First-principles data

We ran binary-encounter-Bethe (BEB) theory on Hartree-Fock orbitals with an ωB97M-V threshold on gaseous SnCp2 (name: bis(cyclopentadienyl)tin) (remark: not checked against measurements) and found that its σ_max (total electron-impact ionization) is 26.4 Å² and its incident electron energy at maximum ionization cross section is 68 eV.
When wurtzite AlN co-doped with Ca (16.7% of cation sites) and Ta (8.33% of cation sites) (stress-free, one quasi-random Al36Ca8Ta4N48 cell) is calculated with DFT-LDA (remark: not checked against measurements), the a is 3.225 Å and the cell length c is 5.063 Å.
When gaseous SbCl (name: antimony monochloride) is calculated with binary-encounter-Bethe (BEB) theory on Hartree-Fock orbitals with an ωB97M-V threshold (remark: not checked against measurements), the rate coefficient for ionization by electron impact (Maxwell–Boltzmann distribution, k_BT_e = 2 eV) is 6e-16 m³/s, the rate coefficient for ionization by electron impact (Maxwell–Boltzmann distribution, k_BT_e = 3 eV) is 3.6e-15 m³/s, the rate coefficient for ionization by electron impact (Maxwell–Boltzmann distribution, k_BT_e = 5 eV) is 1.8e-14 m³/s and the rate coefficient for ionization by electron impact (Maxwell–Boltzmann distribution, k_BT_e = 10 eV) is 7.5e-14 m³/s.
When the reaction Ru(EtCp)(dmpd) → C14H19Ru* + H* (by C-H scission; Ru(EtCp)(dmpd) = (2,4-dimethylpentadienyl)(ethylcyclopentadienyl)ruthenium) on Cu native-oxide surrogate, Cu2O(100) with 5.6 bridging OH per square nanometer (1.43 nm² cell) is calculated with rev-vdW-DF2//r2SCAN+rVV10 (remark: r2SCAN+rVV10 missed its lab check on barriers; crowded by its periodic images), the ΔE‡ (from the adsorbed state) is 1.52 eV.
When the reaction HI* → H* + I* on Ni/Si-terminated NiSi(010) (axes b < a < c) is calculated with r2SCAN+rVV10//rev-vdW-DF2 (remark: not checked against measurements), the reaction energy relative to isolated adsorbed species, without coadsorbate interactions is -1.86 eV.
When the gas-phase reaction Si(CH3)2(N(CH3)2)2 + SiH3NHSiH3 → Si(CH3)2(N(CH3)2)(N(SiH3)2) + HN(CH3)2 (second reactant: a molecular model of an imide bridge; surface modeled: silicon nitride) is calculated with transition-state theory with Eckart tunneling on PW6B95-D3(BJ)//ωB97X-D3(BJ) (remark: not checked against measurements), the log₁₀[k_∞(100 °C)/(cm³ molec⁻¹ s⁻¹)] is -31.5, the log₁₀[k_∞(200 °C)/(cm³ molec⁻¹ s⁻¹)] is -28.4, the log₁₀[k_∞(300 °C)/(cm³ molec⁻¹ s⁻¹)] is -26.4 and the log₁₀[k_∞(400 °C)/(cm³ molec⁻¹ s⁻¹)] is -24.9.
When polar orthorhombic (Pca21) Hf0.5Zr0.5O2 with Gd on 6.25% of the cation sites and compensating vacancies on 1.56% of the O sites (clamped to the polar phase's (001) plane at -3% biaxial strain, in its own lowest orientation, one quasi-random Hf15Zr15Gd2O63 cell) is calculated with r2SCAN+rVV10 (remark: not checked against measurements), the energy relative to the polar orthorhombic Pca2_1 film is -61.9 meV per formula unit.
We ran CCSD(T)//ωB97X-D3(BJ) on the gas-phase dissociative electron attachment e⁻ + PtF3 → PtF2⁻ + F (remark: not checked against measurements) and found that its thermodynamic threshold energy at 0 K is -1.04 eV.
When P_Si–C_N in sinoite (disilicon dinitride oxide) (charge 0, atom: C with 1 P at 1.65 Å and 2 Si at 1.78 Å, part of the defect) is calculated with PBEsol ΔSCF on r2SCAN geometries (remark: such values missed their lab check), the C 1s core-level shift with respect to C_N in the -1 charge state is 1.68 eV.
We ran transition-state theory on rev-vdW-DF2//r2SCAN+rVV10 (no better than guessing on published processes) on the initial uptake of tricarbonyl(trimethylenemethane)ruthenium after the inhibitor 3-hexyne (100 Pa; a layer with a one-molecule gap in each cell wherever it stays) on bare Ru(0001) versus amorphous Ta2O5 with 4.7 OH per nm² (precursor at 10 Pa) (remark: this method missed its lab check on sticking probabilities; first steps on ideal surfaces, not a film's selectivity; one patch of a glass that a learned potential made; the limits are for a further step that takes 1 s or no time; the slab has a lower form; this approach missed its lab check on selectivity; uptake on Ru(0001) is rough; uptake on Ta2O5 may be too low) and found that its lower bound on the base-10 logarithm of the uptake rate on Ru(0001) relative to Ta2O5 at 150 °C is -7.2, its lower bound on the base-10 logarithm of the uptake rate on Ru(0001) relative to Ta2O5 at 250 °C is -5.9, its lower bound on the base-10 logarithm of the uptake rate on Ru(0001) relative to Ta2O5 at 350 °C is -5.1, its upper bound for the uptake rate on Ru(0001) relative to that on Ta2O5, as log10, at 150 °C is -4.2, its upper bound for the uptake rate on Ru(0001) relative to that on Ta2O5, as log10, at 250 °C is -0.9 and its upper bound for the uptake rate on Ru(0001) relative to that on Ta2O5, as log10, at 350 °C is 0.3.
We ran PBEsol on r2SCAN geometries on a PKA on the N sublattice of trisilicon tetranitride (β-Si3N4 structure, off the threefold axes, bonded to 3 Si, 182-atom cell at 0 K, kicked along [-0.5 1 -0.5 -0.02], 62° from pointing at a bonded neighbour, on a line that passes 0.0 Å from the N atom 4.8 Å ahead, one trajectory after a recoil of 29.7 eV) (remark: not checked against measurements) and found that its excess energy of the relaxed damaged cell over the undamaged cell is 9.16 eV.
When the gas-phase reaction RhBr2 → RhBr + Br is calculated with r2SCAN-D4//PBE0-D3(BJ) (remark: not checked against measurements; spin-orbit coupling is treated only roughly; the program warned about an electronic state), the BDE at 298 K is 283.8 kJ/mol.
When an O atom (bonded to 1 Ga and 3 Zn; 2.94 Å from the defect) at an O vacancy holding one H (charge -1; as H on metal; the missing O was bonded to 1 Ga and 2 Zn; nearest metals Ga at 1.5 Å, Zn at 1.7 Å, Zn at 1.8 Å, Zn at 2.7 Å and Ga at 3.3 Å) in amorphous InGaZnO_x (In/Ga/Zn molar ratio 1/3/6) is calculated with r²SCAN (remark: such values missed their lab check; a learned potential made the glass; metals trap two of the electrons, and in HSE06 such forms are almost never as stable as charge +1), the ¹⁷O QCC (C_Q) is -2.33 MHz and the electric field gradient asymmetry parameter is 0.83.
We ran r2SCAN-D4/SMD//B3LYP-D4 on the aqueous cleavage of the Si-N bond of Si(OSiH3)3-NHSiH3 (a cluster model of silicon oxynitride) by water (3 further explicit waters, in pure water, associative path) (remark: this method missed its lab check) and found that its free energy of the Si–N bond-breaking transition state TS4 relative to the isolated reactants at 25 °C is 22.6 kJ/mol and its Gibbs free energy of the product complex relative to the separated reactants at 25 °C is -9.9 kJ/mol.
When the gas-phase reaction ReCp(CO)2(PMe3) → ReCp(CO)(PMe3) + CO is calculated with ωB97M-V//PBE0-D3(BJ) in PySCF (remark: not checked against measurements; a ground state's spin is unsure), the BDE at 298 K is 290.3 kJ/mol.
When gaseous GeMe3(O2CH) (name: (formato)trimethylgermane) is calculated with r2SCAN-D4//ωB97X-D3(BJ) (remark: not checked against measurements), the ionization energy without geometry relaxation is 9.66 eV and the adiabatic ionisation potential (AIP) is 8.90 eV.